Calculated properties

| Compound | Space group | Case | Theory | Remark | Result |
|---|---|---|---|---|---|
| near-interfacial V_O defect containing 2 added H atoms, a-Al$_2$O$_3$ on a-SiO$_2$ | - | 5.2 Å into the amorphous Al2O3 from interface 1 | HSE06 | one site in one model; a metastable level; the glass itself may hold the carrier; the passivant doesn't stay bonded at the defect; includes a wider rearrangement of the stack; an unsure charge correction; this method missed its lab check | E(+3/+2) − E$_V$, with E$_V$ of amorphous Al$_2$O$_3$ 0.53 eV |
| WSi$_2$ (tungsten disilicide) | I4/mmm, #139 | $\mathrm{Ge_{Si}}$, rich limits set by the pure elements or spontaneous vacancies, ignoring other compounds | PBEsol on r2SCAN geometries | not checked against measurements; may not be converged with the cell's size | Ge impurity formation energy in the W-rich limit, referenced to bulk Ge 0.09 eV; Ge impurity formation energy in the Si-rich limit, referenced to bulk Ge 0.76 eV |
| clean GaN(10$\bar{1}$0) slab | - | Cl atom (bonded to Cl, and to Ga of the surface) of intact adsorbed Cl2, coverage 1.01 per nm² | r2SCAN ΔSCF on r2SCAN+rVV10 geometries | not checked against measurements; at best metastable, as a reacted form is lower; less sure, as electrons probably drifted into a level that the hole pulls down | Cl 2p3/2 core-electron binding energy shift (ΔCEBE) relative to Cl bound to Cl in an isolated Cl$_2$ molecule -3.21 eV; Cl 2p3/2 final-state shift with respect to Cl bound to Cl in gas-phase Cl$_2$ -3.05 eV |
| In-Ga-O in the amorphous phase (In:Ga at. ratio 1:5) | - | O atom (bonded to 3 Ga; 3.07 Å from the defect) at interstitial H (charge -1; as a hydroxyl; nearest metals Ga at 2.3 Å, Ga at 2.7 Å, Ga at 2.7 Å, Ga at 2.7 Å and In at 2.8 Å) | HSE06 on r2SCAN geometries | such values missed their lab check; a learned potential made the glass; metals trap two of the electrons, and in HSE06 such forms are almost never as stable as charge +1; includes a lasting rearrangement of the glass | nuclear quadrupole coupling constant C_Q of ¹⁷O 5.46 MHz |
| pristine β-Si$_3$N$_4$(0001) | - | W atom (bonded to 4 N, and to 3 N of the surface) of intact adsorbed W(NtBu)2(NMe2)2, coverage 0.67 per nm² | r2SCAN on r2SCAN+rVV10 geometries | the surface is metastable, as it has a lower form; partly dissociated, with a bond stretched by over 18%; less sure, as electrons probably drifted into a level that the hole pulls down | W Bader charge (core-hole state, incl. hole charge) 2.13 e; increase in the adsorbate's Bader electron population with the core hole (an overestimate of the charge transfer) 0.52 |
| amorphous In-Zn oxide (In:Zn = 1:1) | - | O atom (bonded to 1 In and 2 Zn; 3.43 Å from the defect) at an O vacancy (charge +2; the missing O was bonded to 1 In and 3 Zn; nearest metals In at 1.9 Å, Zn at 2.2 Å, Zn at 2.6 Å, Zn at 3.0 Å and Zn at 3.3 Å) | LAK on r2SCAN geometries | such values missed their lab check; a learned potential made the glass; includes a lasting rearrangement of the glass | nuclear quadrupole coupling constant C_Q of ¹⁷O 3.61 MHz |
| single extra Ni atom in B- and P-containing silicate glass (BPSG) with 3 B and 2 P per 14 Si | - | charge 0, mean over cells | r²SCAN | not checked against measurements; the glass is a bond-switching model; an electronic state is unsure | E$_m$ for migration 10 Å away from the lowest-energy site 1.81 eV |
| 4H-silicon carbide | - | $\mathrm{Sc_{Si}}$–$\mathrm{C_{i}}$ complex, 4H polytype, charge 0, spin 1/2, on the quasi-cubic site of Si, about Cs symmetry, nucleus: C with 1 C at 1.29 Å, 1 Si at 1.75 Å and 1 Sc at 2.18 Å, part of the defect, 1.29 Å from the atom with the most spin | r2SCAN on HSE06 geometries | in a test radical the isotropic part was over 25% off the all-electron value | ¹³C Fermi contact term a 32.1 MHz; ¹³C anisotropic hyperfine parameter b (A∥ = a + 2b) 22.6 MHz |
| amorphous SnO2 | - | one triplet O2 molecule, at one cell's bottleneck, in a ring of 6 Sn and 6 O atoms, centred 1.28 Å from the nearest atom of the undisturbed glass, closest contact O to O 2.15 Å | PBE0-D3(BJ) on r2SCAN+rVV10 geometries | not checked against measurements; a learned potential made the glass; bonds of the glass change; the search can miss sites where the gas takes an electron or reacts; a lower path may be missing; the top is approximate, as no saddle converged | overall permeation barrier along the optimal minimum-energy path (MEP) through the glass, referenced to the isolated gas species 4.49 eV; energy barrier for diffusion along the easiest path through the glass (highest point minus lowest-energy site) 2.46 eV |
| amorphous SiOCN with 11 at.% H (Si$_{40}$O$_{40}$N$_{18}$C$_{10}$H$_{14}$ model) | - | reaction Si-C + HBr → Si-Br + H-C of one molecule with one Si-C bond, at one 2.03 Å bond picked for a low transition state, with the attacked Si bonded to 1 O, 1 N and 2 C, and the leaving C to 4 Si at angles of 99°, 115° and 116° to the bond | r2SCAN+rVV10 | not checked against measurements; the glass is a bond-switching model | energy of the pre-reaction complex relative to the gas-phase molecule and the bare glass -0.55 eV |
| an extra Rh atom in amorphous Zr2Al2O7 | - | mean over cells' lowest sites | r2SCAN+rVV10 on r2SCAN geometries | not checked against measurements; a learned potential made the glass | trap level E$_t$ − E$_v$ (+3/+2) 1.34 eV; trap level E$_t$ − E$_v$ (+2/+1) 1.74 eV; trap level E$_t$ − E$_v$ (+1/−1) 2.90 eV |
| α-cristobalite SiO2(101) with 4.9 single silanols per nm² | - | band of the bend of OH bonded to Si (mixed with the Si-O stretch of OH bonded to Si; motion of the slab's own bonds; the higher in wavenumber of 2 such; one mode per cell) at the reacting site before the step O-HfCl3* + O → O-HfOCl2* + Cl (earlier: HfCl4 binds at O-H and loses Cl as HCl), 1.6 nm² cell | PBEsol | not checked against measurements; rough, from few k-points | infrared band strength per cell, summed over the two in-plane axes 140 km/mol |
| ZnO(10$\bar{1}$0) (wurtzite), fluorinated, 11.9 F per square nanometre | - | O atom (bonded to Ru, and to Zn of the surface) of intact adsorbed RuO4, coverage 0.75 per nm² | PBEsol ΔSCF on r2SCAN+rVV10 geometries | not checked against measurements; the surface is metastable, as it has a lower form; less sure, as electrons probably drifted into a level that the hole pulls down | O 1s binding energy minus that of O bonded to Ru in gaseous RuO$_4$ -1.29 eV |
| the gas-phase abstraction Ru(acac)3 + H → Ru(CH3C(O)CHC(CH2)O)(acac)2 + H2 | - | acac: acetylacetonate | ωB97X-D3(BJ) | - | charge on Ru in the first product from Hirshfeld population analysis 0.57 e; r(H-H) for the newly formed bond in product 2 0.76 Å; Mayer BO (new H-H bond, product 2) 1.00 |
| the reaction C2H2* → 2 CH* on Al/Cu-terminated η2-CuAl(001) (axes b < c < a) | - | - | harmonic transition-state theory on RPBE//rev-vdW-DF2 | - | lg(k$_{fwd}$/s⁻¹) at 200 °C -10.7; lg(k$_{fwd}$/s⁻¹) at 300 °C -6.6; lg(k$_{fwd}$/s⁻¹) at 400 °C -3.7; log10 of the site-normalized backward rate constant in s⁻¹ at unit coverages, 300 °C -3.1; log10 γ at 300 °C, γ = reaction probability per gas-surface collision -9.8 |
| Sn:Hf$_{0.5}$Zr$_{0.5}$O$_2$ in the non-polar Pbcn phase, 6.25% Sn on cation sites | - | clamped to the polar phase's (001) plane at -2% biaxial strain, in its own lowest orientation, one quasi-random Hf15Zr15Sn2O64 cell | r2SCAN+rVV10 | - | effective coordination number of oxygen 2.9; mean bond length at O sites 2.081 Å |
| diffusion of the Al vacancy along the coincidence interface of Al3Sc(111) with N-terminated wurtzite AlN(000-1) | - | matched at 4:13 surface cells, rotated by 13.9°, AlN strained by 3.2% and 3.2% | r²SCAN | this method missed its lab check; an idealized interface | activation energy for migration along [10$\bar{1}$] 0.93 eV; activation energy for migration along [$\bar{1}$2$\bar{1}$] 0.95 eV; lowest activation energy for migration along the boundary minus that in the bulk -0.13 eV; migration barrier in the easiest direction minus the bulk's, plus the segregation energy -0.87 eV |
| t-Hf$_{0.5}$Zr$_{0.5}$O$_2$ (112) slab in vacuum (P42/nmc, 8 cation layers) | - | indexed on a 3.6 × 3.6 × 5.2 Å cell, Hf and Zr in alternate planes, with 1 HCl taken up on each face per 37 Å² cell | r2SCAN+rVV10 | the same calculation in HSE06 missed its lab check; it may have no barrier to the lower form; sensitive to the arrangement of H; only metastable; the k-mesh can miss a band edge | bulk-referenced ionization potential on the side with the higher vacuum level 8.96 eV; ionization energy (IE) from the bulk VBM to the lower of the two faces' vacuum levels 8.82 eV |
| clean GaAs(110) slab | - | F atom (in FN; bonded to N) of reacted NF3 (split into FN (on As and Ga) and 2 × F (on Ga)), coverage 0.74 per nm² | HSE06 ΔSCF on r2SCAN+rVV10 geometries | its lab check passed, but had no case like this; other products may be lower; less sure, as electrons probably drifted into a level that the hole pulls down | BE(F 1s) relative to E$_{vac}$ of the surface prior to adsorption (single-line experimental calibration) 690.03 eV |
| zero-bias junction of w-Al$_{0.67}$Sc$_{0.33}$N(0001) with Ti-terminated TiN(111) on both sides | - | 8 cation planes thick, ordered alloy with zigzag chains of the rarer cation, rock-salt TiN strained to fit the film, abrupt single-domain model, with Al in place of all the outermost cations at its top interface, polarized toward the top interface | HSE06 band edges on the r2SCAN+rVV10 line-up | this method missed its lab check; the electrode is strained by up to 5.6% | n-type Schottky barrier with polarisation pointing away from the interface 0.94 eV; conduction-band offset from the electrode Fermi level (P toward the interface) 2.05 eV; p-type SBH (polarization away from the interface) 3.31 eV; hole Schottky barrier height with polarization pointing toward the interface 2.19 eV |
| shorted FeCAP made of (001)-oriented Pca21 Hf$_{0.5}$Zr$_{0.5}$O$_2$ and (111)-oriented, titanium-terminated TiN electrodes | - | 8 cation planes thick, ordered alloy, rock-salt TiN strained to fit the film, abrupt single-domain model, polarization counted from cubic fluorite, with 1/2 H added for each outermost cation at its top interface, polarized toward the top interface | spin-polarized r2SCAN+rVV10 on geometries relaxed without spin | not checked against measurements; the reference film became distorted at an interface; includes any change in the interface's reconstruction | H uptake energy of the interface relative to the stoichiometric interface and H$_2$ at 0 K, uncorrected -0.64 eV per H added |
| monoclinic hafnia | - | $\mathrm{V_{Hf}}$–$\mathrm{V_{O}}$ complex, on the O site with 3 Hf neighbours at a mean 2.08 Å, net spin 0 μB at charge 0 and 1 μB at charge -1, in a metastable form at charge 0 | DD-r2SCAN | a lower electronic state was found; one charge is never the lowest (negative U); the host also self-traps holes; such values missed their lab check | E$_{abs}$ for hole photoemission to the valence band from q = 0 (vertical) 6.25 eV |
| amorphous In$_2$O$_3$ | - | O atom (bonded to 3 In; 3.62 Å from the defect) at an O vacancy with one H 3.8 Å away (charge -1; as H on metal; the missing O was bonded to 3 In; the metals nearest to the vacant site are In at 1.8 Å, In at 1.9 Å, In at 2.2 Å, In at 3.5 Å and In at 3.5 Å) | r²SCAN | such values missed their lab check; a learned potential made the glass; it may ionize in a larger cell; metals trap two of the electrons, and in HSE06 such forms are almost never as stable as charge +1; the sign means little, as η is near 1 | nuclear quadrupole coupling constant C_Q of ¹⁷O 4.10 MHz; η$_Q$ 0.97 |
| tetragonal (P42/nmc) Hf0.5Zr0.5O2 with Sc on 12.5% of the cation sites and Mo on 6.25% of the cation sites | - | stress-free, one quasi-random Hf13Zr13Sc4Mo2O64 cell | PBEsol | the same calculation in r2SCAN+rVV10 missed its lab check | energy relative to the polar orthorhombic Pca2_1 phase 12.4 meV per formula unit |
| amorphous mixed oxide of indium, gallium and zinc in the atomic proportions 3:1:1 | - | O atom (neighbours Zn at 2.01 Å (which has 4 O), In at 2.12 Å (5 O), In at 2.15 Å (5 O), In at 2.18 Å (5 O)), defect-free, quenched sample 6, 1 eV broadening, energy scale calibrated to ZnO's measured peak | r2SCAN with half a core hole | such values missed their lab check; a learned potential made the glass | oxygen K-edge XAS onset (0.25 Mb cross-section threshold) 532.02 eV; centroid energy of the O K-edge absorption spectrum between 528 and 548 eV 538.57 eV; energy position of peak 1 of 2 in the O K-edge X-ray absorption near-edge structure 534.2 eV; position of the 2nd of 2 oxygen K-edge absorption peaks 538.4 eV |
| In-Ga-O in the amorphous phase (In:Ga at. ratio 2:1) | - | In atom (bonded to 5 O at 2.08 to 2.38 Å), defect-free, quenched sample 5 | LAK on r2SCAN geometries | such values missed their lab check, which had only other elements; a learned potential made the glass | ¹¹⁵In C_Q 234 MHz |
| cleavage of the Si–N bond of the silicon nitride cluster model Si(NH$_2$)$_2$F-NHSiH$_3$ by H$_3$PO$_4$ in aqueous solution | - | 6 further explicit waters, etchant at 1 mol/L, associative path | ωB97M-V/C-PCM//B3LYP-D4 | this method missed its lab check; in ωB97M-V/SMD it lies below a neighboring minimum, so is no barrier from that side | ΔG (separated reactants → TS5, H transfer, T = 25 °C) -35.3 kJ mol⁻¹ |
| Ir thermal ALD on Ir(111) with Ir(CH$_2$CHCH$_2$)$_3$ as the precursor and (CH$_3$)$_3$CNH$_2$ as the co-reactant | - | doses: 10 Pa for 2 s then 100 Pa for 10 s, with 5 s purges | a mean-field microkinetic model on r2SCAN+rVV10//rev-vdW-DF2 (worse than guessing on published processes) | this model missed its lab check; the precursor already loosens a ligand as it lands; the model has no sink for the precursor's carbon, so any that stays limits growth; unlimited, CVD-like growth from an endless supply of gas, with solid C favoured; not yet steady | net Ir growth per cycle at 300 °C 0.15 atoms/nm² |
| In-Zn-O in the amorphous phase (In:Zn at. ratio 5:1) | - | O atom (bonded to 4 In; 3.90 Å from the defect) at an O vacancy (charge +2; the missing O was bonded to 3 In; nearest metals In at 2.1 Å, In at 2.1 Å, In at 2.7 Å, Zn at 3.0 Å and In at 3.8 Å) | LAK on r2SCAN geometries | such values missed their lab check; a learned potential made the glass | nuclear quadrupole coupling constant C_Q of ¹⁷O 2.16 MHz |
| amorphous mixed oxide of indium, gallium and zinc in the atomic proportions 3:2:1 | - | O atom (bonded to 3 In and 1 Ga; 3.81 Å from the defect) at an O vacancy holding one H (charge +1; as H on metal; the missing O was bonded to 3 In; nearest metals In at 2.0 Å, In at 2.5 Å, In at 3.2 Å, In at 3.3 Å and Ga at 3.5 Å) | HSE06 on r2SCAN geometries | such values missed their lab check; a learned potential made the glass; the sign means little, as η is near 1 | nuclear quadrupole coupling constant C_Q of ¹⁷O -2.47 MHz |
| regular Si–O bond near the SiO$_2$/GaN interface on the polar faces | - | 1.3 Å into the amorphous SiO2 from interface 1, the Ga face, (0001), of GaN against SiO2, total charge 0, reaction: among the atoms of Si-O + HCl, a step that breaks O-H and forms O-H | HISS | one path at one site in one model; a more direct path may be much lower; not checked against measurements | E$_{TS}$ relative to neutral site + HCl(g) -0.02 eV |
| aqueous acid attack by H$_3$O⁺ on cluster-modeled SiO$_2$ (Si(OH)$_3$-OSi(OH)$_3$) with hydrolytic Si-O bond rupture | - | 6 further explicit waters, etchant at 1 mol/L, associative path | PBE0-D3(BJ)/SMD//B3LYP-D4 | this method missed its lab check; in ωB97M-V/SMD it lies below a neighboring minimum, so is no barrier from that side; probably too high, as the hydronium must stay beside the bond | Gibbs free energy of the first transition state (Si-O bond formation) relative to the separated reactants at 25 °C 58.1 kJ mol⁻¹ |